First-principles data

- Ag$_3$SbTe$_4$ in No. 31: r²SCAN+rVV10 root-mean-square displacement of Ag along one axis at 298 K 0.214 Å, root-mean-square displacement of Sb along one axis at 298 K 0.132 Å, root-mean-square displacement of Te along one axis at 298 K 0.166 Å
- Cu$_4$Zr$_3$Ge$_2$ in No. 189: r2SCAN root-mean-square displacement of Zr along one axis at 298 K 0.068 Å, root-mean-square displacement of Cu along one axis at 298 K 0.080 Å, root-mean-square displacement of Ge along one axis at 298 K 0.066 Å
- Sc6WO12 in R-3: r2SCAN root-mean-square displacement of Sc along one axis at 298 K 0.070 Å, root-mean-square displacement of W along one axis at 298 K 0.054 Å, root-mean-square displacement of O along one axis at 298 K 0.078 Å
- MgCaBaAsP in No. 36: r²SCAN+rVV10 root-mean-square displacement of Ba along one axis at 298 K 0.111 Å, root-mean-square displacement of Ca along one axis at 298 K 0.101 Å, root-mean-square displacement of Mg along one axis at 298 K 0.100 Å, root-mean-square displacement of As along one axis at 298 K 0.089 Å, root-mean-square displacement of P along one axis at 298 K 0.101 Å
- Cu$_4$La$_3$P$_4$O$_2$ in No. 139: r2SCAN root-mean-square displacement of La along one axis at 298 K 0.074 Å, root-mean-square displacement of Cu along one axis at 298 K 0.115 Å, root-mean-square displacement of P along one axis at 298 K 0.085 Å, root-mean-square displacement of O along one axis at 298 K 0.081 Å
- BiSrO$_2$F in No. 11: r2SCAN root-mean-square displacement of Sr along one axis at 298 K 0.098 Å, root-mean-square displacement of Bi along one axis at 298 K 0.101 Å, root-mean-square displacement of O along one axis at 298 K 0.117 Å, root-mean-square displacement of F along one axis at 298 K 0.128 Å
- Al$_2$EuS$_4$ in No. 66: r2SCAN root-mean-square displacement of Eu along one axis at 298 K 0.110 Å, root-mean-square displacement of Al along one axis at 298 K 0.096 Å, root-mean-square displacement of S along one axis at 298 K 0.100 Å
- V3Co20B6 in Fm-3m: r2SCAN root-mean-square displacement of V along one axis at 298 K 0.074 Å, root-mean-square displacement of Co along one axis at 298 K 0.060 Å, root-mean-square displacement of B along one axis at 298 K 0.070 Å
- AlAuTi in No. 194: r2SCAN root-mean-square displacement of Ti along one axis at 298 K 0.077 Å, root-mean-square displacement of Au along one axis at 298 K 0.083 Å, root-mean-square displacement of Al along one axis at 298 K 0.095 Å
- CrP$_4$ in No. 15: r2SCAN root-mean-square displacement of Cr along one axis at 298 K 0.063 Å, root-mean-square displacement of P along one axis at 298 K 0.066 Å
- In$_2$CaO$_4$ in No. 227: r2SCAN root-mean-square displacement of Ca along one axis at 298 K 0.081 Å, root-mean-square displacement of In along one axis at 298 K 0.072 Å, root-mean-square displacement of O along one axis at 298 K 0.083 Å
- Mg$_2$SrN$_2$ in No. 164: r2SCAN root-mean-square displacement of Sr along one axis at 298 K 0.079 Å, root-mean-square displacement of Mg along one axis at 298 K 0.074 Å, root-mean-square displacement of N along one axis at 298 K 0.074 Å
- GdOCl in P4/nmm: r2SCAN root-mean-square displacement of Gd along one axis at 298 K 0.074 Å, root-mean-square displacement of O along one axis at 298 K 0.080 Å, root-mean-square displacement of Cl along one axis at 298 K 0.108 Å
- MgH$_2$Se$_2$O$_6$ in No. 14: r2SCAN root-mean-square displacement of Mg along one axis at 298 K 0.099 Å, root-mean-square displacement of H along one axis at 298 K 0.155 Å, root-mean-square displacement of Se along one axis at 298 K 0.102 Å, root-mean-square displacement of O along one axis at 298 K 0.124 Å
- La3Ni4Ge4 in Immm: r2SCAN root-mean-square displacement of La along one axis at 298 K 0.089 Å, root-mean-square displacement of Ni along one axis at 298 K 0.110 Å, root-mean-square displacement of Ge along one axis at 298 K 0.091 Å
- ThCr2Si2-type Ni$_2$BaAs$_2$: r2SCAN root-mean-square displacement of Ba along one axis at 298 K 0.104 Å, root-mean-square displacement of Ni along one axis at 298 K 0.123 Å, root-mean-square displacement of As along one axis at 298 K 0.111 Å